DFT results

Calculations on Al substituting for Sn (next to 3 Si and 1 Sn) in Sn3Ge2Si7 (space group Cm) (11.1% Al) with r2SCAN yield a near-Fermi-level density of states (DOS, window half-width ≈ 0.4 eV) of 0.059 states/eV per atom.

Calculations on neutral H at an interstitial site (H_i) in MoSTe (space group P3m1) (36-atom cell) with r2SCAN yield a total spin moment ms of the cell of 1 Bohr magnetons and a max. atomic spin moment ms of 0.164 Bohr magnetons.

Calculations on La2Ni2GeSi (space group P4mm) with HISS yield a near-Fermi-level density of states (DOS, window half-width ≈ 0.4 eV) of 0.484 states/eV per atom.

With HISS+SOC, we obtain for the InGa4AsSb4 (100) surface (space group Imm2) (6.5 Å film) an E_vac − E_CBM of 4.48 eV.

Calculations on SrPtZn (space group Pnma) with SevenNet-l3i5 (machine-learned potential) (remark: without LO-TO splitting) yield a top zone-centre optical mode of 154 cm^-1.

With r2SCAN, we obtain for a neutral Ca monovacancy (V_Ca) in Ca2AgCu4As3 (space group P-4m2) (30-atom cell) a near-Fermi-level density of states (DOS, window half-width ≈ 0.4 eV) of 0.278 states/eV per atom.

Calculations on Ca2Ag6Zn (space group P-3m1) with PET-MAD-S 1.6 (machine-learned potential) (remark: without LO-TO splitting) yield a top zone-centre optical mode of 196 cm^-1.

With PBEsol, we obtain for Co substituting for Ru in MgRu2B2 (space group P4/mbm) (1 in 12) a near-Fermi-level density of states (DOS, window half-width ≈ 0.4 eV) of 0.387 states/eV per atom.

Calculations on the (001) surface of Ba2In2O5 (space group C2/m) (5.9 Å film) with MACE-MPA-0+D3(BJ) (machine-learned potential) yield a surface energy per unit area of 1.28 J/m2.

Calculations on an I-on-Se substitution (I_Se) (site 5 of 5) in Hg6SSe5 (space group P1) (1 in 10) with HSE06 (remark: doubtful: it includes the strain energy of another functional's geometry) yield a substitutional energy of 0.21 eV.

Calculations on Ge9C (space group R3m) with PBEsol yield an E_form of 0.28 eV per atom.

With r2SCAN+D3(BJ), we obtain for SnGeSe4 (space group C2/c) a theoretical Eg (direct) of 0.570 eV.